{"compound": "ordered In0.6Al0.4P", "space_group": "I-4m2", "system": "+1% biaxial strain in the (001) plane", "method": "GFN1-xTB (tight binding)", "atomic volume [Å3/atom]": 24.5}
{"compound": "nickel germanide", "space_group": "P6_3/mmc", "method": "r²SCAN", "mass per unit volume [g/cc]": 7.929, "mean nearest-neighbour distance [Å]": 2.413, "a-axis length [Å]": 3.605, "lattice constant c [Å]": 4.889, "mean distance between the germanium site and the 6 closest atoms [Å]": 2.413}
{"compound": "Tl2HfBr2I4", "space_group": "C2/m", "method": "r²SCAN", "theoretical band-gap energy [eV]": 2.46}
{"compound": "ScAuAg", "space_group": "I4mm", "system": "+2% uniaxial strain along [110]", "method": "r²SCAN", "lowest q = 0 optical phonon frequency ν_opt (minus sign if imaginary) [cm^-1]": 97.48}
{"compound": "Pt6Cd3Ag", "space_group": "Pm", "method": "r²SCAN", "ΔH_f [eV per atom]": -0.17}
{"compound": "CoGaSn", "space_group": "F-43m", "method": "DFT-LDA", "atomic volume [Å3/atom]": 16.2}
{"compound": "Nb2AlC", "space_group": "R-3m", "system": "+1.5% biaxial strain in the (0001) plane", "method": "GGA-PBEsol", "remark": "without LO-TO splitting", "highest-frequency Γ mode without LO–TO splitting [cm^-1]": 649}
{"compound": "ordered Sn0.2Ge0.8S0.4Se0.6", "space_group": "R3m", "method": "DFT-LDA", "remark": "doubtful: the gap is so narrow that the bands may be inverted", "orientationally averaged effective hole mass (harmonic average) [m0]": 0.200}